First-principles data

According to BEEF-vdW on rev-vdW-DF2 geometries, an ordered monolayer of the phosphonic acid C6H2F5O3P (R-PO(OH)2 → RPO3H* + ½ H2, R = pentafluorophenyl) on clean Ta(110) (areal density 3.72 nm⁻², 2-molecule supercell) (remark: not checked against measurements) has a reaction energy per molecule (from the uncoated surface and the gas, negative if favourable) of -2.95 eV and a work function of the uncoated surface of 5.00 eV. According to r²SCAN, the (C$_{\mathrm{O}}$–La$_{\mathrm{Zr}}$) defect complex in monoclinic zirconium oxide (charge 0, at a 4-fold site of O, C1 symmetry, local vibrational mode: the 2nd highest of 2, an asymmetric Zr-C-Zr stretch) (remark: its lab check passed, but had no case like this; may lie within the host's longitudinal optical band) has a harmonic wavenumber of 817 cm-1. According to r²SCAN, a Mo$_{\mathrm{Ga}}$ center in gallium(III) arsenide (ground-state structure at each charge state q) (remark: the spin is unsure; one charge would lose its carrier to a band) has a transition level above valence band (0/-1) of 1.01 eV, a pressure coefficient of the transition level's height above the valence band (0/-1) of -4 meV/GPa and a pressure coefficient of the transition level's depth below the conduction band (0/-1) of 115 meV/GPa. Experimentally, GaAs (F-43m) has a defect level below the conduction band of 0.806 eV (for Mo, acceptor, substitutional, Ga site uncertain, luminescence). According to B3LYP-D4/C-PCM with no outer waters, the aqueous species Bi(NH$_{2}$OH)$_{2}$(H$_{2}$O)$_{6}$³⁺ (distorted dodecahedral, singlet, ligand bound by 2 O on N, protonated at amine N ×2; ligand, in any protonation state: hydroxylamine) has a O-H bond length of the most positive H of 0.972 Å, a zero-point energy of 611.0 kJ/mol and a coordination number of Bi of 8. At the r²SCAN on HSE06 geometries level, the (Lu$_{\mathrm{Hf}}$–Ta$_{\mathrm{Hf}}$) defect complex in monoclinic hafnium dioxide (P2$_{1}$/c) (defect charge -1, electron spin 1/2, point symmetry ~C1) shows a net spin on all the Hf atoms of 0.10 electrons, a net spin on all the Lu atoms of 0.00 electrons, a net spin on all the O atoms of 0.26 electrons and a net spin on all the Ta atoms of 0.64 electrons. According to r²SCAN, a Ga atom (with a share of the trapped electrons; neighbours O at 1.87, 1.89 and 1.91 Å; nearest metal Ga at 2.42 Å; 1.74 Å from the defect) at an O vacancy holding one H (charge -1; as H on metal; the missing O was bonded to 3 Ga; nearest metals Ga at 1.5 Å, Ga at 1.7 Å, Ga at 2.1 Å, Zn at 3.6 Å and Ga at 3.6 Å) in amorphous gallium-zinc oxide (2:1 Ga:Zn) (remark: not checked against measurements; a learned potential made the glass; metals trap two of the electrons; without the cell's charged background, about 0.2 eV higher per unit of positive charge; with the core hole its sign may differ) has an initial-state Ga 1s binding-energy shift (relative to its element's mean in the defect-free film) of -0.34 eV and an initial-state Ga 1s binding-energy shift (relative to the same atom without the defect) of -0.40 eV. At the r²SCAN+rVV10//rev-vdW-DF2 level, the reaction N2H4* → 2 NH2* on Ru(10-15) precovered with 1.2 dmpd per nm² (1.69 nm² cell, dmpd: 2,4-dimethylpentadienyl) (remark: the same calculation in rev-vdW-DF2 missed its lab check on clean surfaces' barriers; the clean surface's cell may differ in width) shows an energy of the transition state less that on the clean surface, both relative to the gas of 0.57 eV. According to r²SCAN, an O atom (bonded to 3 In; 3.29 Å from the defect) at an O vacancy holding one H (charge +1; as H on metal; the missing O was bonded to 1 In and 2 Ga; nearest metals Ga at 1.9 Å, Ga at 2.2 Å, In at 2.8 Å, In at 3.4 Å and In at 3.5 Å) in a-In–Ga–Zn–O with cation ratio In:Ga:Zn = 3:1:1 (remark: such values missed their lab check; a learned potential made the glass) has a quadrupole coupling C_Q of ¹⁷O of 4.69 MHz and a field-gradient asymmetry η of 0.46. At the PBEsol on rescaled r²SCAN geometries level, cleavage along the (100) plane of nickel monosilicide (Pnma) (MnP-type, b < a < c, cleaved between atomic layers 0.73 Å apart, both faces Si-terminated) (remark: not checked against measurements) shows a rigid work of separation (both faces together, unrelaxed) of 5.05 J/m² and a peak traction (in rigid separation, estimated at r2SCAN's peak opening) of 35.6 GPa. According to rev-vdW-DF2, the reaction Mo(CH2CHCH2)Cp(CO)2* + O* → Mo(CH2CHCH2)(CO)2* + cyclo[CH(O)CHCHCHCH]* on Mo(110) precovered with 9.1 O per nm² (A = 1.75 nm²) (remark: this method missed its lab check on clean surfaces' barriers; the layer rearranges into a higher form than its reference, and a lower one may exist; the barrier may be too low, as DFT didn't follow the whole path; only an estimate, as no saddle converged) has an activation barrier from the separately adsorbed reactants of 3.63 eV. According to GGA-PBEsol, a single Os adatom on monolayer 1T-PtSe2 (remark: the same calculation in r2SCAN+rVV10 missed its lab check on barriers; the adatom is metastable, as it's lower once it enters or rearranges the surface; it may sink or react before it hops; assumes that the spin changes freely along the path; functionals disagree on its spin) has a hopping diffusion barrier in the easiest direction of 1.293 eV. According to r²SCAN + harmonic transition-state theory, a regular Si-O bond near the interface of SiO2 on Ge(001) (1.8 Å into the amorphous SiO2 from interface 1, total charge 0, reaction: Si-O + H2 → Si-H + H-O) (remark: one path at one site in one model; may include a change elsewhere in the stack; only H's modes are counted; no tunnelling; not checked against measurements) has a kinetic isotope effect on the forward rate, hydrogen over deuterium (at 125 °C) of 1.4, a kinetic isotope effect on the forward rate, hydrogen over deuterium (at 400 °C) of 1.7, a kinetic isotope effect on the reverse rate, hydrogen over deuterium (at 125 °C) of 3.9 and a kinetic isotope effect on the reverse rate, hydrogen over deuterium (at 400 °C) of 2.5. At the HSE level, the (Ga$_{\mathrm{Al}}$–Cu$_{\mathrm{i}}$) defect complex in sapphire (aluminium oxide) (charge +2, spin 1/2, about C1 symmetry, nucleus: Cu with 6 O at 1.90 to 2.04 Å and 2 Al at 2.24 to 2.25 Å, part of the defect and with the most spin) (remark: transition-metal guests' couplings missed their lab check; the orbital term is left out, and may be large) shows an axial ⁶³Cu hyperfine coupling b (A∥ = a + 2b) of 273 MHz. According to HSE06 on r²SCAN geometries, β-Ga$_{2}$O$_{3}$:Re (C2/m) with [Re] = 3.2×10²¹ cm⁻³ (8.33% of the Ga sites) (periodically repeated neutral dopants, site with 6 O neighbors, r2SCAN lattice constants of the pristine host, no SOC) (remark: not checked against measurements; other states lie between the host-like edges) has a calculated gap between the doped cell's filled and empty bands (at the sampled k-points) of 0.274 eV. According to RPBE, niobium mononitride (Fm$\bar{3}$m) (relaxed [100] tensile loading at a fixed hydrostatic pressure of 8 GPa, with the pressurized crystal as the stress and strain reference) (remark: in r2SCAN the structure is unstable, or nearly so, even before it's strained) has a true tensile stress (at 1% tensile strain) of 6.15 GPa, a true tensile stress (at 2.5% tensile strain) of 13.6 GPa, a true tensile stress (at 5% tensile strain) of 22.4 GPa, a true tensile stress (at 7.5% tensile strain) of 27.3 GPa, a true tensile stress (at 10% tensile strain) of 30.1 GPa and a true tensile stress (at 12.5% tensile strain) of 31.1 GPa. According to HSE, the (P$_{\mathrm{Ge}}$–S$_{\mathrm{Ge}}$) defect complex in germanium (ground-state structure at each charge state q) has a relaxation volume (charge +1, Fermi level at the valence band top) of 0.4 Å³, a relaxation volume (charge +1, Fermi level at the conduction band bottom) of 8.5 Å³, a slope of the formation energy with tensile biaxial strain in the (001) plane (charge +1, Fermi level at the valence band top) of -2 meV/%, a slope of the formation energy with tensile strain under uniaxial stress along [110] (charge +1, Fermi level at the valence band top, minimum over orientations) of -63 meV/% and a slope of the formation energy with tensile strain under uniaxial stress along [110] (charge +1, Fermi level at the valence band top, maximum over orientations) of 60 meV/%. According to r²SCAN, a Ga atom (bonded to 4 O; 3.76 Å from the defect) at an O vacancy with two H 2.7 and 4.2 Å away (charge +2; as one H on metal and a hydroxyl; the missing O was bonded to 3 Ga; the metals nearest to the vacant site are Ga at 2.0 Å, Ga at 2.1 Å, Ga at 2.4 Å, Ga at 2.8 Å and Ga at 3.4 Å) in amorphous gallium-zinc oxide (5:1 Ga:Zn) (remark: such values missed their lab check; a learned potential made the glass) has a quadrupole coupling C_Q of ⁷¹Ga of -8.7 MHz and a field-gradient asymmetry η of 0.89. At the GGA-PBEsol level, an isolated Al adatom at an Ni-alloyed B-type step edge on Al(111) (Ni in alternate edge sites) (remark: the same calculation in r2SCAN+rVV10 missed its lab check on barriers; a lower route may have been missed; the adatom is metastable, as it's lower once it enters or rearranges the surface; the clean slab's structure differs between functionals; the added element's arrangement is assumed) shows a hopping barrier along the step's foot of 0.766 eV. At the r²SCAN level, an In atom (bonded to 5 O; to 4 O without the defect; 3.42 Å from the defect) at an O vacancy holding two H (charge 0; as two H on metals; the missing O was bonded to 3 In; nearest metals In at 1.8 Å, In at 2.3 Å, In at 2.4 Å, In at 3.1 Å and In at 3.3 Å) in amorphous indium-zinc oxide (5:1 In:Zn) (remark: such values missed their lab check, which had only other elements; a learned potential made the glass) shows a quadrupole coupling C_Q of ¹¹⁵In of -247 MHz and a field-gradient asymmetry η of 0.70. According to r²SCAN, interstitial H near the interface of SiO2 on the polar faces of Al0.25Ga0.75N (1.5 Å into the amorphous SiO2 from interface 1, the metal face, (0001), of Al0.25Ga0.75N against SiO2, bonded to 1 N at charge +1, bonded to 1 Al at charge -1) (remark: one site in one model; a metastable level in HSE06; the H stays a proton, with its electrons on the stack's own atoms; the same calculation in HSE06 missed its lab check) has a transition level above valence band of Al0.25Ga0.75N (0/-1) of 0.95 eV. According to PBEsol on HSE06 geometries, a Co$_{\mathrm{i}}$ center in zinc-blende Si$_{0.5}$Ge$_{0.5}$ (an ordered alloy, charge 0, spin 3/2, about Td symmetry, nucleus: Ge with 4 Si at 2.40 Å, 4.81 Å from the atom with the most spin, mean of 4 alike) (remark: not a gapped ground state in this method) has a net spin on the atom (in its Voronoi cell) of 0.002 electrons. At the r²SCAN level, H_i in a-In-Ga-Sn-O (In:Ga:Sn = 4:1:1) (mean value over the sites) (remark: a learned potential made the glass; not checked against measurements; leaves out levels buried in the valence band, so may be too shallow; some of its traps are shallow in r2SCAN, and may ionise in a larger cell) shows a filled Kohn-Sham defect level relative to the conduction band minimum (charge -1, as a hydroxyl beside two trapped electrons) of -0.20 eV. At the optB88-vdW//rev-vdW-DF2 level, HfI$_{4}$ adsorbed on HfN(100) exposing both Hf and N atoms (remark: the same calculation in rev-vdW-DF2 missed its lab check) shows an adsorption energy (negative if bound) of -4.97 eV and a formation energy (against Hf(s), HI(g) and H2(g)) of -10.20 eV. According to rev-vdW-DF2//r²SCAN+rVV10, the reaction H2 → H* + H* (dissociative adsorption) on bare Ti(0001) (1.19 nm² cell) (remark: not checked against measurements; its electronic state is in doubt; may bind too weakly, as it quenches the slab's magnetism in r2SCAN+rVV10; r2SCAN+rVV10's magnetism here may be an artefact) has an adsorption energy before reaction (negative if bound) of -0.26 eV. According to DLPNO-CCSD(T)/CBS//B3LYP-D4 plus ωB97M-V/SMD solvation with no outer waters and a literature proton hydration energy, the aqueous equilibrium [MoO2(C2HO4)2(H2O)] ⇌ [MoO2(C2H2O4)(C2O4)(OH)]⁻ + H⁺ (ligand, in any protonation state: oxalate) (remark: the same calculation in ωB97M-V/SMD missed its lab check; the method's mean absolute error on like measurements is 4.4 log units) has a pKa at 25 °C of -4.8. According to r²SCAN, interstitial Cl in ZrSi2 (Cmcm) (most stable site, Cl takes a site of Si and pushes that atom out, Cl next to 2 Zr and 7 Si, host Si displaced off the lattice sites) has a vibrational energy ħω of Cl in the fixed host (lowest of three modes) of 19 meV, a vibrational energy ħω of Cl in the fixed host (middle of three modes) of 22 meV and a vibrational energy ħω of Cl in the fixed host (highest of three modes) of 43 meV. According to r²SCAN+rVV10 with HSE06 band edges, a Cr$_{\mathrm{i}}$ center in antimonselite (antimony(III) selenide) (atoms exchanged with reservoirs of the pure elements) (remark: a lower state may be missing; not checked against measurements) has a formation energy with Fermi level in mid gap of -0.24 eV and a most stable charge with Fermi level in mid gap of 3 e. According to r²SCAN, an excess Zr atom in non-crystalline Si$_{3}$N$_{4}$ (q = +4, average of the lowest-energy sites of the cells) (remark: this method missed its lab check; a learned potential made the glass; the guest binds to a flaw of the glass in some cells) has a distance from Zr to its nearest atom of 2.01 Å. At the GGA-PBEsol level, an SnS-type monolayer of Ge2SSe (Ge and S above, Ge and Se below) (relaxed from a polar start) (remark: not checked against measurements) shows a lattice constant along the armchair axis of 4.065 Å, a lattice constant along the zigzag axis of 3.846 Å, a thickness between its outer atomic planes of 2.49 Å, a polar displacement of the metals along the armchair axis of 0.308 Å, an in-plane 2D polarization of 330 pC/m and an electrostatic potential step (vacuum above minus below) of -0.008 V. At the harmonic transition-state theory on RPBE//rev-vdW-DF2 level, the dissociation of adsorbed SiI$_{2}$N(CH$_{3}$)$_{2}$ into adsorbed SiIN(CH$_{3}$)$_{2}$ and I on Si/Ti-terminated C54 TiSi$_{2}$(131) (a < b < c setting) (remark: an adsorbate has partly split; no saddle was found on the path) shows a log10 of the forward rate constant in s⁻¹ (200 °C) of 12.9, a log10 of the forward rate constant in s⁻¹ (300 °C) of 13.0 and a log10 of the forward rate constant in s⁻¹ (400 °C) of 13.1. At the r²SCAN level, the (O$_{\mathrm{P}}$–Si$_{\mathrm{In}}$) defect complex in indium(III) phosphide (charge +2, Cs symmetry, atom: the defect's O, with 1 Si and 1 In as neighbours) (remark: the defect has a further local mode, which wasn't calculated) shows a bond angle Si-O-In of 135 degrees. According to r²SCAN+rVV10//rev-vdW-DF2, the reaction AlH(CH3)2* → AlH(CH3)* + CH3* on Al-terminated γ-TiAl(110) precovered with 4.4 N(CH3)2 per nm² (A = 1.37 nm²) (remark: the same calculation in rev-vdW-DF2 missed its lab check on clean surfaces' barriers; the layer rearranges into a higher form than its reference, and a lower one may exist; only an estimate, as no saddle converged; the slab's lower magnetic state isn't used; the clean surface's value is doubtful; further bonds break past the saddle) has an energy of the transition state less that on the clean surface, both relative to the gas of 1.07 eV.